Ga5N3As2 (C2) by HSE → formation energy from the elements -0.3 eV atom⁻¹
Pd4Ni5(110) surface (I4/mmm), 11.0 Å slab by SOGGA → net spin moment 0.6 μB/atom
tantalum diselenide (TaSe2) (Cmce), nanosheet, 3 layers thick by rev-vdW-DF2 → DOS within ~0.2 eV of E_F 0.844 states/eV per atom
CrRh5 (P-62m), (10-10) surface, 8.0 Å film by HSE12s (remark: doubtful: it includes the strain energy of another functional's geometry) → surface energy per unit area 2.4 J/m^2